When a Zn atom (with a share of the trapped electrons; neighbours O at 2.00, 2.01 and 2.13 Å; nearest metal Ga at 2.45 Å; 1.63 Å from the defect) at an O vacancy (charge 0; the missing O was bonded to 2 In, 1 Ga and 1 Zn; nearest metals Zn at 1.6 Å, Ga at 1.7 Å, In at 2.4 Å, In at 2.6 Å and In at 3.5 Å) in amorphous 2:3:1 indium-gallium-zinc oxide is calculated with DFT-r2SCAN (remark: a learned potential made the glass), the excess s-electron population in the atomic sphere over that of the same atom in the absence of the defect is 0.09.